## low-cristobalite SiO2(101) surface with 4.9 Cl per 100 Å², etch step (*O)3SiCl + HCl(g) + H2O(g) → (*O)2SiCl2 + *OH + H2O(g) (HCl breaking the Si-O back bond, with H2O as the proton's relay), lateral cell size: 1.63 nm²
HSE06-D3(BJ)//r2SCAN+rVV10 with a ωB97M-V cluster correction results
remark: not checked against measurements
ΔE_ads of the co-adsorbed reactant pair (negative if favorable): -0.58 eV
overall reaction energy (isolated reactants to isolated products): 1.31 eV
final-state energy relative to the separated reactants (products still adsorbed): 0.90 eV

## β-Si3N4(0001) with 6.0 Si-H and 6.0 NH per nm², etch step (*N)2(*NH)SiH + HF(g) + HF(g) → (*N)(*NH)SiHF + *NH + HF(g) (HF breaking the Si-N back bond (to *N), with a second HF as the proton's relay), lateral cell size: 1.50 nm²
r2SCAN+rVV10 results
remark: not checked against measurements
ΔE_ads of the co-adsorbed reactant pair (negative if favorable): -1.05 eV
overall reaction energy (isolated reactants to isolated products): -0.09 eV
net energy change from separated reactants to separated products at the best site located: -0.52 eV
final-state energy relative to the separated reactants (products still adsorbed): -0.49 eV